Calculated properties

Compound  System  Method  Remark  Core-level F 1s binding energy (from the vacuum level of the adsorbate-free surface, calibrated to one measured line) [eV]
bare, unpassivated (001) surface of the monoclinic polymorph of HfO₂  F atom (in F3Si; bonded to Si; one of 2 alike) of reacted SiF4 (split into F3Si (on Hf and O) and F (on Hf)), 0.95 nm⁻² coverage  HSE06 ΔSCF on r²SCAN+rVV10 geometries  its lab check passed, but had no case like this; the surface is metastable, as it has a lower form; other products may be lower  693.16
Si(100)-(2×1):H,NH₂ with one of each on every dimer and all NH₂ along the same edge of the row  F atom (in F4S, which has no bond to the surface; bonded to S; one of 2 alike) of reacted SF6 (split into F4S (with no bond to the surface) and 2 × F (on Si)), 0.85 nm⁻² coverage  r²SCAN ΔSCF on r²SCAN+rVV10 geometries  its lab check passed, but had no case like this; other products may be lower; less sure, as electrons probably drifted into a level that the hole pulls down  692.41
hydroxyl-terminated wurtzite ZnO(0001) with bridging OH at a surface density of 5.6 nm⁻²  F atom (bonded to Mo; accepting an H bond from O; one of 5 alike) of intact adsorbed MoF6, 0.92 nm⁻² coverage  r²SCAN ΔSCF on r²SCAN+rVV10 geometries  its lab check passed, but had no case like this; the slab has an unscreened polarization field; partly dissociated, with a bond stretched by over 18%; the slab's own field lowers the top's lines by roughly 0.2 eV against the substrate's; a bond of the surface opens  687.69
pristine AlN(101̄0)  F atom (bonded to C; F-C 1.30 Å; one of 2 alike) of intact adsorbed hexafluorobutadiene, 1.08 nm⁻² coverage  r²SCAN ΔSCF on r²SCAN+rVV10 geometries  its lab check passed, but had no case like this; at best metastable, as a reacted form is lower  693.55